Calculated properties

- Se2TeY2 (C2/m): DFT-HSE06 volume 31 Å³ per atom
- AgCl2Cs (Cmce): DFT-HSE06 calculated band gap 3.9 eV [lab value: AgCl2Cs (Cmcm): optical gap = 4.38 eV (powder, indirect, microcrystals grown with NaCl additive (Na/Ag = 0.5), Tauc plot)]
- W4Si8N16Se3 (P1): r2SCAN+rVV10 shear modulus 42 GPa
- MnO (Pbca): DFT-HSE06 band gap by HSE06 1.99 eV [lab value: MnO (manganosite, Fm-3m): band gap = 3.6 eV]